[vdW-DF3-opt2] hcp holmium [P6_3/mmc] (remark: 4f moments left out): spin moment at the Ho site = 0.00 μ_B [experiment: ordered moment 9.7 μB (for Ho, approximate, conical spin arrangement about c axis, neutron diffraction)]